- TiO2, F migration by the interstitial mechanism, anatase, charge +1: RPA+ on r2SCAN's orbitals (remark: At the highest saddle the closed shell isn't the lowest electronic state; this method missed its lab check) migration barrier (within the (0 0 1) plane) 2.60 eV
- intermetallic La₄Co₂Sn₅(20-1) in C2/m, top layer Sn, then La: r²SCAN work function 3.1 eV
- SrPdGe₂Si(101) in I4mm, top layer a half layer of Sr, then Ge: r²SCAN work function 2.7 eV
- SrSn2P2 in R-3m: r2SCAN+rVV10 computed band gap 0.0 eV
- ordered Si₀.₅Ge₀.₅ in F-43m, migration of the ruthenium interstitial, ordered zinc-blende, q = 0, unpaired electrons: 2: r²SCAN (remark: The search reached its limit of time before it had tried every likely hop, so a lower path is likelier than usual) migration barrier (in all three dimensions) 1.07 eV
- diamond-cubic germanium in Fd-3m, interstitial tantalum atom (Taᵢ), in the growth that favours it most: r2SCAN with HSE06 band edges formation energy with Fermi level at valence band top (charge +3) 4.54 eV, formation energy with Fermi level at valence band top (charge +2) 4.33 eV, formation energy with Fermi level at valence band top (charge +1) 4.45 eV, formation energy with Fermi level at valence band top (charge 0) 5.00 eV, formation energy with Fermi level at valence band top (charge -1) 6.64 eV, formation energy with Fermi level at valence band top (charge -2) 7.13 eV
- stannite CZTS, zinc vacancy (V_Zn), in the growth that favours it most: r2SCAN with HSE06 band edges (remark: further charges may be stable) formation energy with Fermi level at valence band top (charge -1) 2.25 eV, formation energy with Fermi level at valence band top (charge -2) 2.51 eV
- zirconium(IV) nitride (Zr₃N₄) in Pnma, (100)-oriented surface, top layer ZrN, then N, from the bulk band edges: HSE ionization potential 5.2 eV
- tin ruthenium telluride (SnRuTe) in P2₁/c, (100)-oriented surface, top layer Te, then Ru, from the bulk band edges: HSE ionization potential 5.1 eV
- calcium hexaborate (CaB₆O₁₀) in P2₁/c, neutral oxygen vacancy (V_O), site 4e at 0.37 0.64 0.4, O-rich: r²SCAN unrelaxed formation energy 7.02 eV, change of net moment 0.0 μB
- chromium niobium selenide (CrNbSe₅) in P2₁/m, (101)-oriented surface, top layer Se, then Se, Se and Se: r2SCAN+rVV10 outer atoms move out from slab middle (Se) 0.23 Å
- θ-alumina in C2/m, aluminum vacancy (V_Al): HSE (remark: v_Al(+2) can rearrange into a lower defect; the host may rearrange around v_Al(+2); another spin is within 0.1 eV) net spin moment (charge +2) 3 μB